Simulation summary

K4TlI5 (I4/m) by HSE06 hybrid DFT → theoretical smallest direct gap 4.10 eV, theoretical E_gap with SO coupling 3.61 eV, theoretical E_g^dir (with SOC) 3.61 eV
K2HgF6 (P-3m1) by HSE06 hybrid DFT → theoretical smallest direct gap 2.47 eV, theoretical E_gap with SO coupling 2.34 eV
Ca2O8V3 (C2/m) by r2SCAN+U → hydrostatic pressure coefficient of the energy gap -18.5 meV/GPa, theoretical hydrostatic deformation potential of the gap (dE_g/dlnV) 2.41 eV, theoretical logarithmic volume derivative of the minimum direct bandgap 2.48 eV, d ln μ/d ln V of the magnetic moment μ 0.33, bulk modulus of elasticity 130 GPa
K4S8ScY3 (R-3m) by r2SCAN+rVV10 → E_form -2.16 eV/atom
CaMgSr4 (C2/c) by r2SCAN meta-GGA → E_form 0.04 eV/atom
LaNb(PO4)2(SO4) (Cc) by HSE06 hybrid DFT → theoretical smallest direct gap 4.02 eV, theoretical E_gap with SO coupling 4.01 eV
BiCNZr3 (P-3m1) by r2SCAN meta-GGA → hyperbolic window width 0.00 eV, average interband dielectric loss factor ε″ over the 800–2500 nm band 47
Ag2SnTe4Zn (I-42m) by r2SCAN+rVV10 → incompressibility 46 GPa
K2O6UW (I4/mmm) by r2SCAN+U → magnetization M 0.00 μ_B/atom
CuO6Pt3 (Cmmm) by r2SCAN+U → Cu 3d PDOS at E_F (states/eV/Cu atom) 0.56, Pt 5d PDOS at E_F (states/eV/Pt atom) 0.22, O 2p PDOS at E_F (states/eV/O atom) 0.038
C14H9N3O3 (P2_1) by r2SCAN+rVV10 → average volume per atom 9.8 Å³ per atom
Fe3Ir4 (I4/mmm) by r2SCAN meta-GGA → mean Bader charge on iron atoms 0.52 e, mean Bader charge on iridium atoms -0.39 e